Simulation summary

compound; system; method; remark; equilibrium defect charge state across the full band gap of In0.5Ga0.5As [e]
Ga dangling bond backed by two As atoms and one O atom near the Al2O3 interface with the cation-terminated (001) face of In0.5Ga0.5As; 0.4 Å into the In0.5Ga0.5As from interface 1, its upper cation-terminated (001) face against Al2O3; DFT (r2SCAN); "one site in one model; shallow levels aren't counted"; 1